DFT results

compound	space group	system	theory	remark	isotropic ²⁹Si hyperfine coupling a [MHz]	axial ²⁹Si hyperfine coupling b (A∥ = a + 2b) [MHz]
diamond cubic elemental silicon	-	Si–In defect pair (Si(i)–In(Si)), charge 0, spin 1/2, about Cs symmetry, nucleus: Si with 4 Si at 2.35 to 2.40 Å, 2.73 Å from the atom with the most spin	PBEsol on HSE06 geometries	probably depends on the cell's size; rough, as it's sensitive to the k-mesh; the isotropic part lacks core polarization	-3.89	0.29
4H-SiC	P63mc	O on C's site next to a vacancy of C, 4H polytype, charge -1, spin 1/2, on the hexagonal site of C and the quasi-cubic site of C, about Cs symmetry, nucleus: Si with 3 C at 1.90 to 1.97 Å and 1 Si at 2.42 Å, 2.42 Å from the atom with the most spin, mean of 2 alike	r2SCAN on HSE06 geometries	the isotropic part lacks core polarization	-93.7	-10.6